Calculated properties

Formula; Symmetry; Case; Method; Remark; Result
Ba2BiNbO6; R-3, no. 148; -2% (0001) biaxial strain; r²SCAN; -; "lattice parameter a 5.973 Å; unit-cell parameter c 15.04 Å; crystallographic density Dx 7.207 g cm⁻³; average nearest-neighbour interatomic distance 2.161 Å; minimum first-shell coordination distance d_min of O 1.987 Å; longest O bond length in the first coordination shell 1.987 Å"
YScAl2N4; P4mm, no. 99; -; r²SCAN; doubtful; electron effective mass 0.28 m_0
HgP2; C2/m, no. 12; -; PBEsol; -; "crystallographic density Dx 7.166 g cm⁻³; average nearest-neighbour interatomic distance 2.456 Å; lattice parameter a 3.123 Å; lattice parameter b 5.091 Å; first-shell ⟨d⟩ at the P site 2.191 Å"
CaB2SiS6; P1; -; DSH; -; theoretical band gap 4.3 eV
YNi2GeP; I4mm; -; HSE06; -; theoretical band gap 0.0 eV
MgY3N; Pm-3m, no. 221; -; MACE-MPA-0 (machine-learned potential); -; lowest q = 0 optical phonon frequency ν_opt (minus sign if imaginary) 104.0 1/cm
YSc2In2N5; Cm, no. 8; +1.5% (001) biaxial strain; r²SCAN; -; volume per atom 13 A^3/atom
CsSnSe3; P-1; -; r²SCAN; without LO-TO splitting; highest optical phonon frequency at Γ 249 1/cm
Cs2GeCl2I2; I4/mmm, no. 139; at the lattice parameters of Cs2SnCl2I2; HSE06; -; theoretical smallest direct gap 2.424 eV
Zn2GeSiN4; I-42m, no. 121; -; TM; -; harmonic average of the effective mass of holes over crystal directions 1.259 m_0
Co4SnGe7; P-43m, no. 215; -; PBEsol; -; "electronic density of states near the Fermi level (within about 0.4 eV) 0.534 states/eV per atom; highest Gamma-point phonon wavenumber of the calculated cell 259.9 1/cm; enthalpy of mixing ΔH_mix from the Fm-3m end members CoSn2 and CoGe2 24.50 meV atom⁻¹"
B2 RhAl; Pm-3m; -; PET-OMAD-S (machine-learned potential); -; bulk modulus 190 GPa
SrMg2Sn2; I4/mmm, no. 139; +1.2% [110] uniaxial strain; MACE-MPA-0 (machine-learned potential); -; "E(ε) − E(0) 0.598 meV atom⁻¹; uniaxial stress (tension positive) 0.553 GPa"
In2Te2BrI; Cm; -; rVV10; -; volume per atom 38 A^3/atom
YAg5; F-43m, no. 216; -; r²SCAN; -; electronic density of states near the Fermi level (within about 0.2 eV) 0.562 states/eV per atom
Ta3Ga; P4/mmm, no. 123; -; r²SCAN; -; electronic density of states near the Fermi level (within about 0.2 eV) 0.501 states/eV per atom